According to r²SCAN, tetragonal Pt3Al in P4/mbm has a near-Fermi-level density of states (DOS, window half-width ≈ 0.4 eV) of 0.509 states/eV per atom.
At the TPSS level, intermetallic Ta4Re2MoIr in Pmmm shows a near-Fermi-level density of states (DOS, window half-width ≈ 0.4 eV) of 0.491 states/eV per atom.
At the LDA level, CaF2-type cobalt disilicide shows a near-Fermi-level density of states (DOS, window half-width ≈ 0.4 eV) of 0.339 states/eV per atom.
According to WC, rutile tungsten(IV) oxide has a near-Fermi-level density of states (DOS, window half-width ≈ 0.4 eV) of 0.276 states/eV per atom.
At the r²SCAN level, Ti7C2N5 in C2/m shows a near-Fermi-level density of states (DOS, window half-width ≈ 0.4 eV) of 0.369 states/eV per atom.
At the GGA-PBEsol level, Ag substituting for Pd (next to 2 Ga, 8 Pd and 2 Zr) in ZrPd6Ga in P4/mmm (1 in 24) (remark: doubtful) shows a near-Fermi-level density of states (DOS, window half-width ≈ 0.4 eV) of 0.382 states/eV per atom.
At the r²SCAN+SOC level, K(Ba) (next to 3 Ba, 12 Mg and 1 Sr) in intermetallic Ba3SrMg8 in P3m1 (1/9 substitution) shows a near-Fermi-level density of states (DOS, window half-width ≈ 0.4 eV) of 0.737 states/eV per atom.
According to r²SCAN+SOC, Sr2RhPt3Si4 (strontium rhodium platinum silicide) in P-4m2 has a near-Fermi-level density of states (DOS, window half-width ≈ 0.4 eV) of 0.455 states/eV per atom.
According to r²SCAN, Ta2Ru5As (tantalum ruthenium arsenide) in Pbam has a near-Fermi-level density of states (DOS, window half-width ≈ 0.4 eV) of 0.454 states/eV per atom.
According to SG4, Nb3W9S16Cl2Te6 in Cm (far pair) has a near-Fermi-level density of states (DOS, window half-width ≈ 0.4 eV) of 0.228 states/eV per atom.
According to TM, In(Mg) (8-fold site) in intermetallic Mg4Ag3Ga in P4/mmm (1/16 substitution) (remark: doubtful) has a near-Fermi-level density of states (DOS, window half-width ≈ 0.4 eV) of 0.328 states/eV per atom.
At the GGA-PBEsol level, intermetallic La8CuSn2 in P-1 shows a near-Fermi-level density of states (DOS, window half-width ≈ 0.4 eV) of 1.192 states/eV per atom, an isotropic shear modulus μ (Hill approximation) of 11.88 GPa, a Hill Young's modulus EH of 32.48 GPa, a VRH Poisson's ratio of 0.367, a longitudinal sound speed in the polycrystalline material of 2.821 km/s and a polycrystalline transverse sound velocity of 1.294 km/s.
At the TASK level, intermetallic RhPd12Ag3 in P4/mmm (remark: doubtful: the run may have ended in a false, metastable or unconverged electronic or spin state) shows a near-Fermi-level density of states (DOS, window half-width ≈ 0.4 eV) of 1.180 states/eV per atom, a spin polarization P close to the Fermi level of -1.06 % and a maximum local spin moment of 0.041 μ_B.
According to HSE06, a neutral Ir interstitial in CaTi2Ir2 in I4/mmm (25-atom cell) has a near-Fermi-level density of states (DOS, window half-width ≈ 0.4 eV) of 0.462 states/eV per atom.
At the PBEsol+SOC level, LiEuPSe4 in Ama2 shows a near-Fermi-level density of states (DOS, window half-width ≈ 0.4 eV) of 0.898 states/eV per atom, a maximum local spin moment of 6.525 μ_B and a largest magnitude of the atomic orbital moment μL of 0.318 μ_B.
According to HSE06, Cu(Sn)⁰ (site 1 of 3) in intermetallic Au2Cu3InSn6 in P-3m1 (calculated in a cell of 36 atoms) has a near-Fermi-level density of states (DOS, window half-width ≈ 0.4 eV) of 0.326 states/eV per atom.